Calculated properties

C (space group Fd-3m), S on C's site next to interstitial H, charge 0, spin 1/2, about Cs symmetry, nucleus: C with 4 C at 1.53 to 1.56 Å, 3.06 Å from the atom with the most spin, mean of 2 alike | DD-PBE0 on HSE06 geometries | isotropic ¹³C hyperfine coupling a 37.9 MHz | axial ¹³C hyperfine coupling b (A∥ = a + 2b) 0.76 MHz | net spin on the atom (in its Voronoi cell) 0.009 electrons
4H-carborundum, missing Si atom paired with a S-for-C substitution, 4H polytype, charge 0, spin 1, on the hexagonal site of C and the hexagonal site of Si, about Cs symmetry, nucleus: C with 4 Si at 1.88 to 1.90 Å, 2.95 Å from the atom with the most spin, mean of 2 alike | PBEsol on HSE06 geometries | isotropic ¹³C hyperfine coupling a 6.34 MHz | axial ¹³C hyperfine coupling b (A∥ = a + 2b) 2.49 MHz | net spin on the atom (in its Voronoi cell) 0.045 electrons